Simulation summary

Within r2SCAN, monoclinic Ga4AlP3NSb in Cm (remark: doubtful: the cell and its end members may not have kept one structure) is found to have a mixing enthalpy with respect to Imm2 Ga4AlP4Sb and Imm2 Ga4AlN4Sb of 50.01 meV atom⁻¹.